DFT results

r2SCAN+U+rVV10 predicts that Ni2O5Sr3 [Immm] has a V/N of 13.4 Å³ per atom.

Boltzmann equation in the hybrid HSE06 predicts that Ca6ZrO8 [Fm-3m] has a proportion of lattice thermal conductivity due to interband phonon tunnelling at 300 K (Boltzmann transport, HSE06) of 6.53 %, a lattice thermal conductivity anisotropy ratio κ_max/κ_min at 300 K (BTE, HSE06) of 1.00, a phonon thermal conductivity κph in the direction where it is lowest, from the Boltzmann equation with HSE06 at 300 K of 6.89 W m-1 K-1, a mean relative phonon linewidth at 300 K (HSE06) of 2.0 % and a κl,avg (HSE06, T = 300 K) of 6.89 W m-1 K-1.

GGA-PBEsol gives NTaTi [P3m1] a formation energy per atom of -1.25 eV per atom.

r2SCAN+U predicts that ferrous pyrophosphate (Fe2P2O7) [P2_1/c] has a phonon mean free path at 50% cumulative lattice thermal conductivity at 300 K (BTE, r2SCAN+U) of 23.2 nm and a r2SCAN+U BTE 4ph share of heat-carrying phonon scattering at T = 300 K of 14.9 %.